Calculated properties

When KNa₂GaH₆ [Fm-3m, No. 225] is calculated with r2SCAN+D3(BJ) (remark: doubtful: the cell and its end members may not have kept one structure), the mixing energy relative to K₃GaH₆ and Na₃GaH₆ in the Fm-3m structure is 126.5 meV/atom.